Crystal	System	Method	Remark	Calculated Δ(EC − EV) on doping for the host-like band edges [eV]
Tl-substituted β-Ga2O3 (C2/m, Tl on Ga sites, Tl/(Tl+Ga) = 4.17 at.%, 1.6×10²¹ cm⁻³)	periodic array of neutral dopants, site beside 6 O, at the undoped r2SCAN lattice, site symmetry m, no spin-orbit coupling	HSE06 on r²SCAN geometries	this method missed its lab check; other states lie between the host-like edges	-0.163
Ce-substituted β-Ga2O3 (C2/m, Ce on Ga sites, Ce/(Ce+Ga) = 4.17 at.%, 1.6×10²¹ cm⁻³)	periodic array of neutral dopants, site beside 6 O, at the undoped r2SCAN lattice, site symmetry m, no spin-orbit coupling	r²SCAN	the same calculation in HSE06 missed its lab check; dopant states pin the Fermi level, so the carrier count is an estimate	0.185
Si3Ge (space group P-4m2) with 12.5% of the Ge atoms replaced by As (1.5×10²¹ cm⁻³)	ordered alloy, periodic array of neutral dopants, at the undoped r2SCAN lattice, no spin-orbit coupling	r²SCAN	the same calculation in HSE06 missed its lab check	-0.099
Ge (Fd-3m) with Si on 1.56% of the Ge sites (6.8×10²⁰ cm⁻³)	periodic array of neutral dopants, at the undoped r2SCAN lattice, no spin-orbit coupling, conduction band edge taken at L	TASK on r²SCAN geometries	the same calculation in HSE06 missed its lab check; other states lie between the host-like edges; the band edge that is followed isn't the host's outermost in this method	0.013
SiGe (space group F-43m) doped with 8.7×10²⁰ cm⁻³ In occupying 3.7% of the Si sublattice	ordered alloy, periodic array of neutral dopants, at the undoped r2SCAN lattice, no spin-orbit coupling	r²SCAN	the same calculation in HSE06 missed its lab check	-0.188
F-43m 3C-SiC with 1.56% Ga occupancy of the C site (7.6×10²⁰ cm⁻³)	periodic array of neutral dopants, at the undoped r2SCAN lattice, no spin-orbit coupling	r²SCAN	not checked against measurements	0.133
Hf-doped In2O3 (Ia-3, 6.25% of In sites substituted, 1.9×10²¹ cm⁻³)	periodic array of neutral dopants, site beside 6 O, at the undoped r2SCAN lattice, site symmetry 2, no spin-orbit coupling	HSE06 on r²SCAN geometries	this method missed its lab check; another form is close in energy, and other methods may prefer it	0.012
β-Ga2O3 (C2/m) with Cl on 5.56% of the O sites (3.2×10²¹ cm⁻³)	periodic array of neutral dopants, site beside 3 Ga (1 of them tetrahedral), at the undoped r2SCAN lattice, no spin-orbit coupling	HSE06 on r²SCAN geometries	this method missed its lab check	-0.301